crystal  case  functional  remark  result
hydrogen interstitial defect in a-In-Ga-O, In/Ga = 2/1  Fermi level at the conduction band minimum, against ½H2  HISS  a learned potential made the glass; not checked against measurements  standard deviation among samples of the formation energy at the energetically most favorable site, charge +1 0.19 eV; σ(E_f) across samples (lowest-energy site, q = -1, only the hydride for q = -1) 0.24 eV
reaction CoCp(CO)* → Co(CO)* + (Cp)* on Co(0001)  -  RPBE//rev-vdW-DF2  this method puts whole depositions too far uphill  ΔrE for separately adsorbed species 0.93 eV
tetragonal (P42/nmc) HfO2:Sr with Sr at a cation-site fraction of 6.25% and compensating V_O at an O-site fraction of 3.12%  stress-free, one quasi-random Hf30Sr2O62 cell  LDA  not checked against measurements; the tetragonal cell is distorted, and is tetragonal only on average  smallest of the three pseudocubic lattice parameters 5.049 angstrom; bpc (apc ≤ bpc ≤ cpc) 5.061 angstrom; longest edge of the pseudocubic cell 5.096 angstrom
the reaction hfac* + N2H4* → Hhfac* + NH2NH* on Rh(211)  Hhfac: hexafluoroacetylacetone (enol), hfac: hexafluoroacetylacetonate  rev-vdW-DF2  -  nitrogen-hydrogen distance in the activated complex (bond being broken) 1.50 angstrom; TS O···H distance (bond formation) 1.09 angstrom; ν‡ (magnitude of the imaginary frequency, fixed slab) 339 cm^-1; net Bader charge on the adsorbate in the activated complex -0.81 e; ZPE(TS) − ZPE(reactant state) -0.09 eV
In2O3 in the amorphous phase  O atom (bonded to 4 In at 2.14 to 2.30 Å), defect-free, quenched sample 3  r²SCAN  such values missed their lab check; a learned potential made the glass  ¹⁷O C_Q -2.36 MHz; EFG asymmetry parameter η 0.23
F on O's site in amorphous Ga-Zn oxide (Ga:Zn = 1:2)  at an O site originally bonded to Ga at 1.83 Å, Ga at 1.85 Å, Zn at 1.99 Å  HSE06  a learned potential made the glass; not checked against measurements; one site in one model  E_CBM - E(+1/-1) -0.46 eV
Si vacancy near the SiO2/Si(001) interface (model 3)  8.8 Å into the Si from interface 2, at a site bonded to 4 Si  HSE06  one site in one model  integrated spin density in charge state +1 1 μ_B; shortest Si-Si distance across the vacancy in charge state +1 2.93 angstrom; maximum Hirshfeld spin moment on a single atom (Si), charge state +1 0.44 μ_B
ClF3/MgO(100), clean surface  coverage 0.71 per nm², intact  ωB97M-V//r2SCAN+rVV10  not checked against measurements; at best metastable, as a reacted form is lower in r2SCAN+rVV10  adsorption energy (negative if bound) -1.31 eV